Simulation summary

DFT (LDA) predicts that HfZr3Co4Ni4Zn4 (P-43m) (remark: doubtful: it includes the strain energy of another functional's geometry) has a ΔH$_{mix}$ relative to ZrCoNiZn (F-43m) and HfCoNiZn (F-43m) of 0.242 meV/atom.